## Zr substituting for Si near the interface of orthorhombic-phase Hf₀.₅Zr₀.₅O₂(100) on amorphous SiO₂, 4-coordinated site (all O) in amorphous SiO₂, 1.5 Å away from interface 1
HISS results
remark: one site in one model; the same calculation in HSE06 missed its lab check
ε(0/-1) − E_VBM (orthorhombic Hf₀.₅Zr₀.₅O₂): 6.01 eV

## O vacancy plus N close to the interface between orthorhombic-phase Hf₀.₅Zr₀.₅O₂(100) and amorphous Al₂O₃, 0.0 Å into the a-Al₂O₃ from interface 1
HISS results
remark: one site in one model; includes a wider rearrangement of the stack; its depth differs with its charge; the same calculation in HSE06 missed its lab check
ε(+5/+4) − E_VBM (orthorhombic Hf₀.₅Zr₀.₅O₂): 1.47 eV